Nb2TaVGe2 (Immm), on the lattice of Zr2TaVGe2 / HSEsol+SOC / density of states within about 0.2 eV of the Fermi level: 0.475 states/eV per atom